DFT results

formation of [Co(C3H4N2)(OH)(H2O)4]²⁺ from [Co(H2O)6]³⁺ and C3H3N2⁻ in aqueous solution with release of H2O, ligand, in any protonation state: imidazole | LC-ωPBE-D3(BJ)/SMD//B3LYP-D4 with no outer waters (remark: the same calculation in ωB97M-V/SMD missed its lab check; the method's mean absolute error on like measurements is 10.4 log units) | log10 of the binding constant at 25 °C 36.0
the aqueous equilibrium [Pd(C2O4)(H2O)2] + C2O4²⁻ ⇌ [Pd(C2O4)2]²⁻ + 2 H2O, ligand, in any protonation state: oxalate | ωB97M-V/SMD//B3LYP-D4 with 12 explicit outer waters (remark: this method missed its lab check; the method's mean absolute error on like measurements is 2.5 log units) | log10 of the binding constant at 25 °C 4.8 | standard Gibbs energy of reaction at 25 °C -27.2 kJ/mol
[GeCl(H2O)2]⁺ + Cl⁻ ⇌ [GeCl2(H2O)] + H2O in water | PBE0-D3(BJ)/SMD//B3LYP-D4 with no outer waters (remark: the same calculation in ωB97M-V/SMD missed its lab check; the method's mean absolute error on like measurements is 10.0 log units) | log10 of the binding constant at 25 °C 13.4
the aqueous equilibrium [Co(C2H3O2)2(H2O)4] + C2H3O2⁻ ⇌ [Co(C2H3O2)3(H2O)3]⁻ + H2O, ligand, in any protonation state: acetate | ωB97M-V/SMD//B3LYP-D4 with 12 explicit outer waters (remark: this method missed its lab check; the method's mean absolute error on like measurements is 2.5 log units) | log10 of the binding constant at 25 °C 1.6 | standard Gibbs energy of reaction at 25 °C -9.0 kJ/mol
the aqueous equilibrium [Sr(H2O)9]²⁺ + C3H2O4²⁻ ⇌ [Sr(C3H2O4)(H2O)7] + 2 H2O, ligand, in any protonation state: malonate | r2SCAN-D4/SMD//B3LYP-D4 with 12 explicit outer waters (remark: the same calculation in ωB97M-V/SMD missed its lab check; the method's mean absolute error on like measurements is 2.9 log units) | log10 of the binding constant at 25 °C 3.4
conversion of aqueous [Hg(CH3N5)(OH)(H2O)2]⁺ and CH2N5⁻ into dissolved [Hg(CH2N5)2(H2O)2] plus H2O, ligand, in any protonation state: 5-aminotetrazolate | PBE0-D3(BJ)/SMD//B3LYP-D4 with no outer waters (remark: the same calculation in ωB97M-V/SMD missed its lab check; the method's mean absolute error on like measurements is 10.0 log units) | log10 of the binding constant at 25 °C 10.2
aqueous complexation reaction [Ce(H2O)8]³⁺ + C6H5O3⁻ = [Ce(C6H5O3)(H2O)6]²⁺ + 2 H2O, ligand, in any protonation state: maltolate | ωB97M-V/SMD//B3LYP-D4 with no outer waters (remark: this method missed its lab check; the method's mean absolute error on like measurements is 9.3 log units) | log10 of the binding constant at 25 °C 15.1 | standard Gibbs energy of reaction at 25 °C -86.0 kJ/mol
the aqueous equilibrium [Pt(C2H3O2)(H2O)3]⁺ + C2H3O2⁻ ⇌ [Pt(C2H3O2)2(H2O)2] + H2O, ligand, in any protonation state: acetate | ωB97M-V/C-PCM//B3LYP-D4 with no outer waters (remark: the same calculation in ωB97M-V/SMD missed its lab check) | log10 of the binding constant at 25 °C 17.7